| formula | space group | case | method | remark | result | observed |
|---|---|---|---|---|---|---|
| IrNi₂Au | Pmmm, #47 | at p = 3 GPa | PBE | - | mean density of states in a window of roughly ±0.2 eV centred on EF 1.474 states/eV per atom; average electron speed at the Fermi level 2.057 10⁵ m/s; spin polarization ratio near the Fermi energy 0.29 %; maximum site-projected spin moment 0.286 μB | - |
| CoAuCu₂Sn₄ | P3m1, #156 | at p = 3 GPa | LDA | - | mean density of states in a window of roughly ±0.2 eV centred on EF 0.380 states/eV per atom | - |
| NbCo2Ga | P4/mmm | - | revPBE | - | mean density of states in a window of roughly ±0.2 eV centred on EF 0.763 states/eV per atom; average electron speed at the Fermi level 3.696 10⁵ m/s | - |
| Zr₂NbCN₂ | I4mm, #107 | - | PBEsol | - | mean density of states in a window of roughly ±0.2 eV centred on EF 0.302 states/eV per atom; orientationally averaged unscreened plasma frequency 6.592 eV; bare in-plane plasma frequency ωp,ab 7.559 eV; unscreened plasma frequency along c 4.014 eV; orientation-averaged ρλ product 8.945 10⁻¹⁶ Ω m²; resistivity–mean free path product in the basal plane 7.021 10⁻¹⁶ Ω m² | - |
| PtPdCl₈ | Imm2, #44 | - | PBE | - | mean density of states in a window of roughly ±0.2 eV centred on EF 0.591 states/eV per atom | - |
| VNbCB | R3m, #160 | uniaxial strain ε = +1% along [0001] | PBE | - | mean density of states in a window of roughly ±0.2 eV centred on EF 0.492 states/eV per atom; average electron speed at the Fermi level 3.599 10⁵ m/s; energy difference ΔE with respect to the unstrained lattice 0.937 meV atom⁻¹; stress along the uniaxial loading direction (positive for tension) 3.309 GPa | - |
| rock-salt TiN | Fm-3m | - | PBEsol | - | mean density of states in a window of roughly ±0.2 eV centred on EF 0.401 states/eV per atom; average electron speed at the Fermi level 7.377 10⁵ m/s; G_VRH 197.3 GPa; VRH-averaged elastic modulus E 485.9 GPa; stiffness matrix element C11 640.4 GPa; stiffness matrix element C12 131.5 GPa | shear modulus = 173 GPa (Brillouin scattering), Young's modulus = 450 GPa (298 K), C11 = 625 GPa (cubic), C12 = 165 GPa (cubic) |
| PdNi₂ | C2/c, #15 | +1.6% isotropic strain within the (010) plane | PBE | - | mean density of states in a window of roughly ±0.2 eV centred on EF 1.610 states/eV per atom; spin polarization ratio near the Fermi energy -79.95 %; maximum site-projected spin moment 0.763 μB | - |
| Ti₃WIrCu₅ | Amm2, #38 | at p = 2 GPa | WC | - | mean density of states in a window of roughly ±0.2 eV centred on EF 0.702 states/eV per atom | - |
| NiCu | P4/mmm, #123 | in the AuCu lattice | PW91 | doubtful: it relaxed to a cell whose proportions differ from the given one's by over 8% | mean density of states in a window of roughly ±0.2 eV centred on EF 1.553 states/eV per atom; average electron speed at the Fermi level 2.081 10⁵ m/s; spin polarization ratio near the Fermi energy -70.97 %; maximum site-projected spin moment 0.404 μB | - |
| half-Heusler IrMnSb | - | uniaxial strain ε = -2.4% along [001] | TPSS | - | mean density of states in a window of roughly ±0.2 eV centred on EF 0.475 states/eV per atom; average electron speed at the Fermi level 4.223 10⁵ m/s; spin polarization ratio near the Fermi energy 48.58 %; maximum site-projected spin moment 3.250 μB | - |
| NdRh₃C | Pm3̄m, #221 | -0.75% isotropic strain within the (001) plane | revPBE | doubtful | mean density of states in a window of roughly ±0.2 eV centred on EF 0.175 states/eV per atom | - |
| La2AlAs3 | P-6m2 | at 1.5 GPa | r2SCAN | - | mean density of states in a window of roughly ±0.2 eV centred on EF 0.388 states/eV per atom | - |
| hexagonal close-packed Tm | - | - | r2SCAN | - | mean density of states in a window of roughly ±0.2 eV centred on EF 2.192 states/eV per atom; average electron speed at the Fermi level 1.141 10⁵ m/s; spin polarization ratio near the Fermi energy -73.87 %; maximum site-projected spin moment 1.383 μB | ordered moment = 7 μB (hexagonal, for Tm, neutron diffraction) |
| CoTiNi2Ge4 | Pm | +2% biaxial strain in the (100) plane | r2SCAN | - | mean density of states in a window of roughly ±0.2 eV centred on EF 0.445 states/eV per atom | - |
| Fe₂AsI | - | atomically thin sheet, uniaxial strain of +1% in the sheet plane, transverse to the shortest primitive vector | rVV10 | - | mean density of states in a window of roughly ±0.2 eV centred on EF 0.670 states/eV per atom; spin polarization ratio near the Fermi energy 2.43 %; maximum site-projected spin moment 2.447 μB | - |
| Fe3B | Cmcm | on the lattice of Re3B | PBE | - | mean density of states in a window of roughly ±0.2 eV centred on EF 0.678 states/eV per atom; spin polarization ratio near the Fermi energy -42.55 %; maximum site-projected spin moment 2.754 μB | - |
| NbZn₂ | Fd3̄m, #227 | in the ZrZn₂ lattice | r2SCAN | - | mean density of states in a window of roughly ±0.2 eV centred on EF 0.421 states/eV per atom | - |
| BaMnAu2 | P4/mmm | +1% biaxial strain in the (110) plane | PBE | - | mean density of states in a window of roughly ±0.2 eV centred on EF 0.671 states/eV per atom; average electron speed at the Fermi level 4.766 10⁵ m/s; spin polarization ratio near the Fermi energy -42.46 %; maximum site-projected spin moment 3.969 μB | - |
| MoPtS₄ | P6̄m2, #187 | - | PBEsol | - | mean density of states in a window of roughly ±0.2 eV centred on EF 0.551 states/eV per atom | - |
| ZnGeN₂ | P6̄m2, #187 | in the ZnSiN₂ lattice | PBE+D3(BJ) | - | mean density of states in a window of roughly ±0.2 eV centred on EF 0.277 states/eV per atom; average electron speed at the Fermi level 4.345 10⁵ m/s | - |
| NbN | Fm3̄m, #225 | - | LDA | - | mean density of states in a window of roughly ±0.2 eV centred on EF 0.440 states/eV per atom; average electron speed at the Fermi level 8.763 10⁵ m/s | - |
| AlB2-type LuB₂ | - | -1.5% equibiaxial strain in (0001), other strain components zero | LDA | - | mean density of states in a window of roughly ±0.2 eV centred on EF 0.302 states/eV per atom; average electron speed at the Fermi level 6.782 10⁵ m/s | - |
| Ti2CrS2Se4 | P3m1 | - | LDA | - | mean density of states in a window of roughly ±0.2 eV centred on EF 0.455 states/eV per atom; spin polarization ratio near the Fermi energy 46.16 %; maximum site-projected spin moment 2.174 μB | - |